Calculated properties

| Compound | Symmetry | Method | Remark | Energy of mixing from CuAlO2 and AgAlO2 in the R-3m structure [meV/atom] |
|---|---|---|---|---|
| Cu3AgAl4O8 | R-3m | LDA | doubtful: it includes the strain energy of another functional's geometry | 10.04 |